First-principles data

formula  space group  theory  theoretical VBM–CBM gap [eV]  expt.
zinc telluride  P63mc  PW91  1.0  ZnTe (cubic, F-43m): band gap = 2.25 eV (300 K)